Calculated properties

Mo2TiZrC4 (space group C2/m, no. 12); PBEsol; enthalpy of formation: -0.50 eV per atom